Computed values

SnHfS$_{2}$Te$_{2}$ (#74)
functional: r²SCAN
density of states within about 0.4 eV of the Fermi level: 0.261 states/eV per atom

ZnNa$_{2}$SiSe$_{4}$ (#82), pressure: 4 GPa
functional: r²SCAN
hole mass (harmonic mean over directions): 0.515 m_e

Bi$_{2}$NiMn$_{6}$ (#189)
functional: r²SCAN
remark: not the ground state; doubtful: it relaxed to a cell whose proportions differ from the given one's by over 8%; without LO-TO splitting
highest zone-center phonon: 242 cm-1

YSe$_{2}$ (#136)
functional: GGA-PBEsol
density of states within about 0.2 eV of the Fermi level: 1.129 states/eV per atom

CH$_{3}$SiNO (#62)
functional: r2SCAN+D3(BJ)
formation energy: -0.36 eV/atom

USb2 (P4/nmm)
functional: GGA-PBEsol
remark: not the ground state
magnetic moment: 0.59 μB/atom

TlNiRhCl6 (P-31m)
functional: M05-2X
largest spin moment on one atom: 1.733 μB

VSi$_{2}$C$_{3}$ (#156), pressure: 6 GPa
functional: LAK
density of states within about 0.4 eV of the Fermi level: 0.208 states/eV per atom

ScLa$_{4}$SbSe$_{2}$ (#10)
functional: HSE
calculated band gap: 0.00 eV

Zn$_{2}$RuZr$_{3}$ (#139), I4/mmm configuration, 56% heteroatomic pairs
functional: r2SCAN+SOC
density of states within about 0.4 eV of the Fermi level: 0.488 states/eV per atom

Cu$_{2}$C$_{2}$N$_{2}$SeS (#156)
functional: MS2
remark: doubtful: it includes the strain energy of another functional's geometry
formation energy: 0.33 eV/atom

RuBiO$_{3}$ (#221)
functional: WC
magnetic moment: 0.21 μB/atom